{"compound": "Mg2Au3Al", "space_group": "Cmmm", "method": "r2SCAN meta-GGA", "magnitude of the Al quadrupole coupling constant [MHz]": 2.41, "frequency of the uppermost Al NQR line [MHz]": 0.718}
{"compound": "LaSbTe", "space_group": "Pnma", "method": "r2SCAN+rVV10", "magnitude of the Sb quadrupole coupling constant [MHz]": 540, "frequency of the uppermost Sb NQR line [MHz]": 160, "principal component of the electric field gradient at the tellurium site [×10²¹ V/m²]": 3.80, "EFG asymmetry parameter η at the Te site": 0.86}
{"compound": "RhCoV₂", "space_group": "P4/mmm", "method": "r2SCAN meta-GGA", "magnitude of the Co quadrupole coupling constant [MHz]": 5.15, "frequency of the uppermost Co NQR line [MHz]": 1.10, "principal component of the electric field gradient at the rhodium site [×10²¹ V/m²]": 6.06, "EFG asymmetry parameter η at the Rh site": 0.00}
{"compound": "Ba2CaLaS4", "space_group": "P2/m", "method": "r2SCAN+rVV10", "magnitude of the La quadrupole coupling constant [MHz]": 18.7, "frequency of the uppermost La NQR line [MHz]": 3.95}
{"compound": "Cu₂Ca₅N₄", "space_group": "P4/ncc", "method": "r2SCAN meta-GGA", "magnitude of the N quadrupole coupling constant [MHz]": 1.33, "frequency of the uppermost N NQR line [MHz]": 1.15}
{"compound": "Sr2Ni2As2N", "space_group": "C2/m", "method": "r2SCAN meta-GGA", "magnitude of the Ni quadrupole coupling constant [MHz]": 8.39, "frequency of the uppermost Ni NQR line [MHz]": 4.54, "principal component of the electric field gradient at the arsenic site [×10²¹ V/m²]": 4.53, "EFG asymmetry parameter η at the As site": 0.55, "magnitude of the As quadrupole coupling constant [MHz]": 34.0, "frequency of the uppermost As NQR line [MHz]": 17.9}
{"compound": "LaPtSb", "space_group": "P63mc", "method": "r2SCAN+rVV10", "magnitude of the Sb quadrupole coupling constant [MHz]": 150, "frequency of the uppermost Sb NQR line [MHz]": 45.1}
{"compound": "Zn₃Ni₂Zr₂", "space_group": "C2/m", "method": "r2SCAN meta-GGA", "magnitude of the Ni quadrupole coupling constant [MHz]": 15.3, "frequency of the uppermost Ni NQR line [MHz]": 8.02}
{"compound": "PuLaCaO₆", "space_group": "P-31c", "method": "r2SCAN+U", "magnitude of the La quadrupole coupling constant [MHz]": 22.3, "frequency of the uppermost La NQR line [MHz]": 4.78, "principal component of the electric field gradient at the oxygen site [×10²¹ V/m²]": 5.10, "EFG asymmetry parameter η at the O site": 0.07, "magnitude of the O quadrupole coupling constant [MHz]": 3.16, "frequency of the uppermost O NQR line [MHz]": 0.947}
{"compound": "Th₂MnN₄", "space_group": "I4/mmm", "method": "r2SCAN meta-GGA", "magnitude of the Th quadrupole coupling constant [MHz]": 1860, "frequency of the uppermost Th NQR line [MHz]": 558}
{"compound": "GaZn₃Pt₄La₂", "space_group": "P-4m2", "method": "r2SCAN meta-GGA", "magnitude of the Ga quadrupole coupling constant [MHz]": 9.18, "frequency of the uppermost Ga NQR line [MHz]": 4.59}
{"compound": "NiCs₂AtO₆", "space_group": "C2/m", "method": "r2SCAN+U", "magnitude of the Ni quadrupole coupling constant [MHz]": 16.0, "frequency of the uppermost Ni NQR line [MHz]": 8.86, "principal component of the electric field gradient at the astatine site [×10²¹ V/m²]": -19.8, "EFG asymmetry parameter η at the At site": 0.09}
{"compound": "C11H11ClNO5Re", "space_group": "Pc", "method": "r2SCAN+rVV10", "magnitude of the Re quadrupole coupling constant [MHz]": 821, "frequency of the uppermost Re NQR line [MHz]": 218, "principal component of the electric field gradient at the chlorine site [×10²¹ V/m²]": 12.3, "EFG asymmetry parameter η at the Cl site": 0.12, "magnitude of the Cl quadrupole coupling constant [MHz]": 24.2, "frequency of the uppermost Cl NQR line [MHz]": 12.1}
{"compound": "B33 TiNi", "space_group": "Cmcm", "method": "r2SCAN meta-GGA", "magnitude of the Ni quadrupole coupling constant [MHz]": 14.8, "frequency of the uppermost Ni NQR line [MHz]": 7.61}
{"compound": "Ru₂Mn₅Cr", "space_group": "C2", "method": "r2SCAN meta-GGA", "magnitude of the Ru quadrupole coupling constant [MHz]": 27.7, "frequency of the uppermost Ru NQR line [MHz]": 7.43}
{"compound": "AlAu₂EuSi", "space_group": "P4/nmm", "method": "r2SCAN meta-GGA", "magnitude of the Al quadrupole coupling constant [MHz]": 1.45, "frequency of the uppermost Al NQR line [MHz]": 0.436, "principal component of the electric field gradient at the silicon site [×10²¹ V/m²]": 0.58, "EFG asymmetry parameter η at the Si site": 0.00}
{"compound": "LaRu3Si2", "space_group": "P6/mmm", "method": "r2SCAN meta-GGA", "magnitude of the Ru quadrupole coupling constant [MHz]": 83.3, "frequency of the uppermost Ru NQR line [MHz]": 22.7, "principal component of the electric field gradient at the silicon site [×10²¹ V/m²]": -0.05, "EFG asymmetry parameter η at the Si site": 0.00}
{"compound": "NaTiO₅P", "space_group": "P2₁/c", "method": "r2SCAN meta-GGA", "magnitude of the Ti quadrupole coupling constant [MHz]": 65.7, "frequency of the uppermost Ti NQR line [MHz]": 14.0, "principal component of the electric field gradient at the phosphorus site [×10²¹ V/m²]": -0.58, "EFG asymmetry parameter η at the P site": 0.58}
{"compound": "CoNa₂Se₂", "space_group": "Ibam", "method": "r2SCAN meta-GGA", "magnitude of the Co quadrupole coupling constant [MHz]": 5.00, "frequency of the uppermost Co NQR line [MHz]": 1.06, "principal component of the electric field gradient at the selenium site [×10²¹ V/m²]": -10.1, "EFG asymmetry parameter η at the Se site": 0.32}
{"compound": "InZr₃S", "space_group": "C2/m", "method": "r2SCAN meta-GGA", "magnitude of the S quadrupole coupling constant [MHz]": 2.04, "frequency of the uppermost S NQR line [MHz]": 1.12}
{"compound": "NaTiP2O7", "space_group": "P21/c", "method": "r2SCAN+U", "magnitude of the Ti quadrupole coupling constant [MHz]": 50.1, "frequency of the uppermost Ti NQR line [MHz]": 10.0}
{"compound": "Na₂CrCO₇S", "space_group": "P2₁/m", "method": "r2SCAN+U", "magnitude of the Cr quadrupole coupling constant [MHz]": 16.4, "frequency of the uppermost Cr NQR line [MHz]": 8.86, "principal component of the electric field gradient at the carbon site [×10²¹ V/m²]": 3.04, "EFG asymmetry parameter η at the C site": 0.34, "principal component of the electric field gradient at the sulfur site [×10²¹ V/m²]": -2.16, "EFG asymmetry parameter η at the S site": 0.86}
{"compound": "CdI2-type NiO₂", "method": "r2SCAN+U+rVV10", "magnitude of the O quadrupole coupling constant [MHz]": 2.50, "frequency of the uppermost O NQR line [MHz]": 0.749}
{"compound": "B₃N₃H₃F₃", "space_group": "R-3c", "method": "r2SCAN+rVV10", "magnitude of the N quadrupole coupling constant [MHz]": 1.79, "frequency of the uppermost N NQR line [MHz]": 1.77, "principal component of the electric field gradient at the hydrogen site [×10²¹ V/m²]": 3.66, "EFG asymmetry parameter η at the H site": 0.11, "magnitude of the H quadrupole coupling constant [MHz]": 0.253, "frequency of the uppermost H NQR line [MHz]": 0.197}
{"compound": "MgLaSi", "space_group": "Pnma", "method": "r2SCAN meta-GGA", "magnitude of the Mg quadrupole coupling constant [MHz]": 3.27, "frequency of the uppermost Mg NQR line [MHz]": 0.905, "principal component of the electric field gradient at the silicon site [×10²¹ V/m²]": 3.08, "EFG asymmetry parameter η at the Si site": 0.22}
{"compound": "Cr₈MoV₂", "space_group": "C2/m", "method": "r2SCAN meta-GGA", "magnitude of the Mo quadrupole coupling constant [MHz]": 0.303, "frequency of the uppermost Mo NQR line [MHz]": 0.088}
{"compound": "BeRb₂GeBr₆", "space_group": "R3", "method": "r2SCAN+rVV10", "magnitude of the Ge quadrupole coupling constant [MHz]": 26.2, "frequency of the uppermost Ge NQR line [MHz]": 4.37}
{"compound": "Mg₂EuH₆", "space_group": "P4/mmm", "method": "r2SCAN meta-GGA", "magnitude of the Mg quadrupole coupling constant [MHz]": 3.41, "frequency of the uppermost Mg NQR line [MHz]": 1.02}
{"compound": "Zn₂Pd₈Zr", "space_group": "C2/m", "method": "r2SCAN meta-GGA", "magnitude of the Zn quadrupole coupling constant [MHz]": 5.61, "frequency of the uppermost Zn NQR line [MHz]": 1.67}
{"compound": "CdCaRbBr₅", "space_group": "C2/c", "method": "r2SCAN+rVV10", "magnitude of the Ca quadrupole coupling constant [MHz]": 2.31, "frequency of the uppermost Ca NQR line [MHz]": 0.493, "principal component of the electric field gradient at the cadmium site [×10²¹ V/m²]": -4.04, "EFG asymmetry parameter η at the Cd site": 0.54}
{"compound": "ThLa₂PN₅", "space_group": "I4/mcm", "method": "r2SCAN meta-GGA", "magnitude of the Th quadrupole coupling constant [MHz]": 457, "frequency of the uppermost Th NQR line [MHz]": 137, "principal component of the electric field gradient at the phosphorus site [×10²¹ V/m²]": -0.84, "EFG asymmetry parameter η at the P site": 0.00}
{"compound": "SnZn₂Ba₂", "space_group": "Cmmm", "method": "r2SCAN meta-GGA", "magnitude of the Zn quadrupole coupling constant [MHz]": 16.9, "frequency of the uppermost Zn NQR line [MHz]": 4.76, "principal component of the electric field gradient at the tin site [×10²¹ V/m²]": -18.8, "EFG asymmetry parameter η at the Sn site": 0.35}